[DFT-r2SCAN] KSnVO₅ (potassium tin vanadium oxide) in #15: ΔH_f = -2.26 eV atom⁻¹
[r²SCAN+rVV10] C₁₄H₁₂O₆S₃ in #15: ΔH_f = -0.29 eV atom⁻¹
[r²SCAN+rVV10] Cs2Pb2UTe6 in C2/m: effective hole mass parallel to b = 0.79 m_e, hole eff. mass (4° from a) = 1.1 m_e, hole mass 4° off the ab-plane normal = 9.1 m_e
[DFT-r2SCAN] AsCuGeHf in #129: average volume per atom = 16.4 Å^3/atom
[DFT-r2SCAN] Y₃ZnGa₃Ge₂ (yttrium zinc gallium germanide) in #189: N(E_F) = 0.31 per eV per atom
[r²SCAN+rVV10] BaSe2O5 in C2/c: ΔH_f = -1.59 eV atom⁻¹
[DFT-r2SCAN] ScAuGa intermetallic in #62: Ga quadrupolar coupling magnitude = 34.1 MHz, maximum gallium nuclear quadrupole resonance (NQR) frequency = 17.1 MHz
[DFT-r2SCAN] SrCaGe (strontium calcium germanide) in #62: hole effective mass along a = 0.40 m_e, effective hole mass parallel to b = 0.71 m_e, hole eff. mass (c direction) = 4.7 m_e
[r²SCAN+U] Cr₅O₁₆P₄ in #2: modulus of rigidity = 47.9 GPa, modulus of elasticity in tension = 122 GPa, transverse contraction ratio = 0.27, crystallographic density D_x = 3.55 g/cc, B = 83.9 GPa, universal anisotropic index = 0.97
[r²SCAN+rVV10] CsRbSSeSiTe in #12: nearest-neighbour Si–S distance = 2.21 Å, nearest-neighbour Si–Se distance = 2.22 Å, nearest-neighbour Si–Te distance = 2.46 Å, nearest-neighbour Rb–Se distance = 3.42 Å, nearest-neighbour Cs–Se distance = 3.64 Å
[DFT-r2SCAN] Ca₃Ni₇Al₂ intermetallic in #166: ΔH_f = -0.29 eV atom⁻¹
[r²SCAN + SOC] HfTiNb2 in F-43m: orbital moment per Hf atom (M ∥ a) = -0.013 μ_B, orbital moment per Ti atom (M ∥ a) = -0.040 μ_B